{"compound": "polar o-phase (Pca21) ZrO2 (111) film with 5 layers of metal ions and vacuum on both sides", "system": "bulk P along [001], H2O surface density of 4 per 46 Å² on each of the two faces", "method": "r²SCAN+rVV10", "remark": "not checked against measurements", "normalised mid-film polar displacement δ/δ_bulk along the bulk displacement direction [%]": 71, "absolute in-plane polar displacement of the cations with respect to the anions at mid-film [Å]": 0.209, "polar cation shift u⊥ w.r.t. anions (film center, toward the + face) [Å]": 0.063}